Simulation summary

Ru (0001), bare, reaction TiBr4 → TiBr4* (between the inhibitors) at a full inhibitor layer of (dimethylamino)trimethylsilane (bound by SiMe3(NMe2) → SiC5H14N* + ½ H2; 1.9 per nm²), A = 1.57 nm² per cell by r²SCAN+rVV10 (remark: not checked against measurements; the adsorbed precursor is ionized, so this holds only at about one per cell; the inhibitors move aside, over an unknown barrier; the top may be a constrained point on the way into the layer) -> activation barrier from the adsorbed state 0.11 eV
amorphous Si3N4 with 4.3 NH2 and 4.3 NH per nm², bis(N,N'-diisopropylacetamidinato)manganese adsorbed, 2.33 nm² cell, gas at 10 Pa by transition-state theory on r²SCAN+rVV10 (remark: not checked against measurements; one patch of a glass that a learned potential made; the adsorbed molecule has a nearly broken bond; the slab has a lower form) -> log10 θ_mol,eq (fractional, non-reactive) at 250 °C -5.7
amorphous Si2N2O with surface coverages of 1.7 nm⁻² for NH2, 3.4 nm⁻² for OH and 3.4 nm⁻² for NH, (1-ethyl-1,4-cyclohexadiene)(ethylbenzene)ruthenium adsorbed, A = 1.18 nm² per cell by optB88-vdW//r²SCAN+rVV10 (remark: not checked against measurements; one patch of a glass that a learned potential made; the slab has a lower form) -> molecular ΔE_ads (negative for binding) -1.17 eV
Mo (110), bare, reaction MoO2Br2 → MoO2Br* + Br* at a full inhibitor layer of butanethiol (bound by BuSH → C4H9S* + ½ H2; 5.9 per nm²), A = 1.54 nm² per cell by optB88-vdW//r²SCAN+rVV10 (remark: not checked against measurements; other bonds change too; the inhibitors move aside, over an unknown barrier) -> reaction energy with the products still adsorbed, referenced to the separated reactants -1.99 eV
Cu2O(100) with 5.6 μ-OH per square nanometre (modelling native copper oxide) carrying the O-MoOCl3* from O-H* + MoOCl4 → O-MoOCl3* + HCl, H2 adsorbed, at a gas pressure of 10 Pa, in a 1.43 nm² simulation cell by transition-state theory on r²SCAN+rVV10 (remark: not checked against measurements; the precursor's own reaction is doubtful) -> log10 θ_mol,eq (fractional, non-reactive) at 250 °C -7.0
a-HfO2 with a surface OH coverage of 6.7 per nm², reaction O-H* + Hf(NMe2)4 → O-Hf(NMe2)3* + HNMe2 (Hf(NMe2)4 = tetrakis(dimethylamido)hafnium) at a full inhibitor layer of 1,2-ethanedithiol (bound by ethanedithiol + OH* → C2H5S2* + H2O; 3.3 per nm²), at a gas pressure of 10 Pa, in a 1.19 nm² simulation cell by transition-state theory on ωB97M-V//r²SCAN+rVV10 (remark: not checked against measurements; a surface atom is drawn up, over an unknown barrier; from a constrained structure, not a true saddle; one patch of a glass that a learned potential made; with estimated vibrations) -> log10(r_net / s⁻¹) per site at 150 °C, competing reactions neglected -14.0, log10(r_net / s⁻¹) per site at 250 °C, competing reactions neglected -12.4, log10(r_net / s⁻¹) per site at 350 °C, competing reactions neglected -11.2
TiC (100), bare, reaction MoOCl4 → MoOCl3* + Cl*, A = 1.21 nm² per cell by r²SCAN+rVV10 (remark: this method missed its lab check on barriers) -> activation barrier from the adsorbed state 0.66 eV, ETS − E(separated reactants) -3.20 eV
disordered RuO2 layer on Ru(0001), with 3.8 OH per nm² (a model of ruthenium's native oxide), reaction C5H7O2* + H2O → Hacac + OH* at a full inhibitor layer of acetylacetone (enol) (bound by Hacac + OH* → C5H7O2* + H2O; 2.5 per nm²), 1.57 nm² cell by optB88-vdW//r²SCAN+rVV10 (remark: r2SCAN+rVV10 missed its lab check on layers' densities and losses; its electronic state is in doubt; one patch of a glass that a learned potential made) -> ΔE_rxn (separated reactants → separated products) 0.76 eV, net reaction energy with reactants and products at infinite separation and the surface annealed 0.60 eV
TiN (100), bare, reaction RuO4 → RuO3* + O* at a full inhibitor layer of 1,2,4-triazole (bound by triazole → C2H2N3* + ½ H2; 5.6 per nm²), at a gas pressure of 10 Pa, in a 1.78 nm² simulation cell by transition-state theory on rev-vdW-DF2//r²SCAN+rVV10 (remark: not checked against measurements; from a constrained structure, not a true saddle; the top may be a constrained point on the way into the layer; with estimated vibrations) -> log10(r_net / s⁻¹) per site at 250 °C, competing reactions neglected -13.0, log10(r_net / s⁻¹) per site at 350 °C, competing reactions neglected -11.0
Si0.5Ge0.5(100)-2×1 surface with one chlorine atom bonded to each end of every dimer, reaction SiCl4 → SiCl3* + Cl* (opening one of the surface's Si-Ge bonds), A = 1.22 nm² per cell by HSE06-D3(BJ)//r²SCAN+rVV10 (remark: not checked against measurements; one random arrangement of the alloy) -> reaction energy with the products still adsorbed, referenced to the separated reactants 1.19 eV
W-terminated WC(0001), bare, tetrakis(dimethylamido)hafnium adsorbed on a full inhibitor layer of (dimethylamino)trimethylsilane (bound by SiMe3(NMe2) → SiC4H12N* + CH3*; 1.1 per nm²), A = 0.88 nm² per cell by optB88-vdW//r²SCAN+rVV10 (remark: not checked against measurements) -> molecular ΔE_ads (negative for binding) -1.22 eV
0.50 ML O/W(110) in the (2×1) phase (3-fold hollow sites), reaction Hf(NMe2)4 → C8H23HfN4* + H* (by C-H scission, on the surface's metal atoms; Hf(NMe2)4 = tetrakis(dimethylamido)hafnium) at a full inhibitor layer of (dimethylamino)trimethylsilane (bound by SiMe3(NMe2) → SiC3H9* + C2H6N*; 1.2 per nm²), A = 1.70 nm² per cell by optB88-vdW//r²SCAN+rVV10 (remark: not checked against measurements; a product has no bond to the surface, and might desorb) -> reaction energy with the products still adsorbed, referenced to the separated reactants -0.36 eV
amorphous TiO2 with 4.1 OH per nm², carrying the product of O-H* + Mo(MeCp)(CO)2(NO) → O-Mo(CO)2(NO)* + MeCpH, reaction Mo(CO)2(NO)* + H2 → MoH(CO)2(NO)* + H* (with that H on an atom that held the fragment), A = 1.46 nm² per cell by r²SCAN+rVV10 (remark: one patch of a glass that a learned potential made) -> H–O separation at the saddle point for the bond that forms 1.23 Å, Mo–H separation at the saddle point for the bond that forms 1.98 Å, transition-state distance of the cleaved H-H bond 1.04 Å, lower bound on ν_imag of the transition state 980 cm⁻¹, ZPE(TS) − ZPE(separated reactants) 0.09 eV
amorphous SiO2 with 4.1 OH per nm², reaction O-H* + RuCpEt(CO)2 → O-Ru(C5H5)(CO)2* + C2H6 (RuCpEt(CO)2 = dicarbonyl(cyclopentadienyl)(ethyl)ruthenium) at a full inhibitor layer of acetic acid (bound by AcOH + OH* → C2H3O2* + H2O; 3.4 per nm²), 1.45 nm² cell by r²SCAN+rVV10 (remark: a spectator ligand has slipped on or left its metal; an unconfirmed saddle; one patch of a glass that a learned potential made; the slab has a lower form) -> partial charge of the reacting O atom at the transition state from Bader analysis -1.46 e, partial charge of the reacting H atom at the transition state from Bader analysis 0.48 e, partial charge of the reacting Ru atom at the transition state from Bader analysis 1.02 e, partial charge of the reacting C atom at the transition state from Bader analysis -0.36 e
Cu (111), bare, reaction Ir(MeCp)(chd) → C12H14Ir* + H* (by C-H scission; Ir(MeCp)(chd) = (1,3-cyclohexadiene)(methylcyclopentadienyl)iridium) at a full inhibitor layer of aniline (bound by aniline → C6H6N* + ½ H2; 5.4 per nm²), less one molecule per cell,, at a gas pressure of 10 Pa, in a 1.48 nm² simulation cell by transition-state theory on optB88-vdW//r²SCAN+rVV10 (remark: not checked against measurements; with estimated vibrations) -> Arrhenius activation energy referenced to the adsorbed state at 250 °C 2.70 eV, log10 of the first-order rate constant for reaction of the adsorbed species, in s⁻¹, at 250 °C -12.6, log10(k_rev/s⁻¹) at 250 °C 9.2, log10 of the reactive sticking probability at 250 °C -24.3
Co (0001), bare, reaction Ru(tmm)(CO)3 → C7H5O3Ru* + H* (by C-H scission; Ru(tmm)(CO)3 = tricarbonyl(trimethylenemethane)ruthenium) at a full inhibitor layer of butanal (bound by butanal → C4H7O* + ½ H2; 6.1 per nm²), less one molecule per cell,, A = 1.47 nm² per cell by r²SCAN+rVV10 (remark: an unconfirmed saddle; the inhibitors move aside, over an unknown barrier; the reference layer relaxed to a lower form) -> TS bond length of the reacting C–H pair 1.78 Å, TS bond length of the reacting H–Co pair 1.51 Å, TS bond length of the reacting C–Co pair 1.94 Å